We ran DD-r2SCANH on TlMgAlI2Br4 (C2) and found that its theoretical band gap Eg is 5.12 eV.

When PdAu2In intermetallic (#119) is calculated with PBEsol, the V/N is 17.0 A^3/atom.